Computed values

Hf3ZrSb2As2 (space group P3m1), neutral Hf vacancy (site 3 of 3), 32-atom cell, from the pure elements
functional: PBEsol
defect formation energy: 2.4 eV

Mn2ZnC (manganese zinc carbide) (space group R3m), (11-20) face, 7.0 Å thick film
functional: PBEsol
calculated band-gap energy: 0.0 eV

GaInS2Se (space group Cm), As_S (next to 1 Ga and 2 In), 1 of 12 replaced
functional: PBEsol
calculated largest energy gap near the Fermi level: 0.468 eV
calculated gap between the highest occupied and lowest unoccupied levels: 0.000 eV

A15 V3Ge (space group Pm-3n), Vac_Ge^{×}, 32-atom host supercell, V-rich regime
functional: OFR2
remark: doubtful: it includes the strain energy of another functional's geometry
defect formation energy: 3.5 eV

Ba-Zn-Al compound Ba2ZnAl7 (space group P-4m2), Y_Ba, 1 of 8 replaced
functional: PET-OMAD-S (machine-learned potential)
ΔE_sub: -0.1 eV

YMn2Si (yttrium manganese silicide) (space group R3m), V_Mn^{×} (site 2 of 2), 32 atoms/cell
functional: PBEsol
mean outward NN displacement Δr around the defect: -0.080 Å
maximum atomic displacement in the host lattice: 0.144 Å

Ba-Pd-Ag compound BaPdAg (space group P-6m2)
functional: r2SCAN
lattice parameter a: 4.680 Å
cell parameter along the c axis: 4.385 Å

Mg2ZnHgSi4As8 (space group Pm)
functional: SevenNet-0 (machine-learned potential)
volume per atom: 24 Å3/atom

Cs2TlMnCl6 (cesium thallium manganese chloride) (space group Fm-3m), (110) face, 7.5 Å thick film
functional: r2SCAN+rVV10
calculated band-gap energy: 0.5 eV

Ti2RuNiGe2 (titanium ruthenium nickel germanide) (space group Pmn21), (100) face, 5.7 Å thick film
functional: r2SCAN
remark: doubtful: the cells may differ in a second way, such as a distortion that only some of them made, so their differences needn't come from the stated change
DOS within ~0.2 eV of EF: 0.534 states/eV per atom

Sr-Zn compound Sr3Zn11 (space group Immm), Ta_Sr (17-fold site), 16.7% Ta doping
functional: HSE06
DOS within ~0.4 eV of EF: 0.327 states/eV per atom

Ba3CoTa2O9 (space group P-3m1), neutral O vacancy (next to 2 Ta), 30-atom cell, from the pure elements
functional: HSE06
remark: doubtful: it includes the strain energy of another functional's geometry
defect formation energy: 6.7 eV

Fr2Se3 (francium selenide) (space group Cc), V_Fr^{×} (7-fold site), 30 atoms/cell
functional: r2SCAN
mean outward NN displacement Δr around the defect: 0.111 Å
maximum atomic displacement in the host lattice: 0.271 Å

Nb3V2N5 (niobium vanadium nitride) (space group Cm)
functional: r2SCAN
average distance from V to its 6 nearest neighbors: 2.155 Å

La-Zr-Pd compound LaZrPd2 (space group P4/mmm)
functional: PBEsol
calculated band-gap energy: 0.0 eV

Mg-Bi compound Mg15Bi (space group P-6m2), N_i^{×}, 32-atom host supercell, Bi-rich regime
functional: HSE06
remark: doubtful: it includes the strain energy of another functional's geometry
defect formation energy: -1.5 eV